First-principles data

* InAuZr (Cmcm, orthorhombic): HSE12s calculated electronic band gap 0.00 eV
* GaTlSSe (P6_3mc, hexagonal): rVV10 (remark: without LO-TO splitting) highest Γ-point phonon frequency 267 cm⁻¹
* CuPtLa2 (Amm2, orthorhombic), (100) plane strained biaxially by -1.2%: DFT (PBEsol) cell volume per atom 24.0 A^3/atom
* AlGa2ZnCa (F222, orthorhombic): hybrid DFT (HSE06) cell volume per atom 19.5 A^3/atom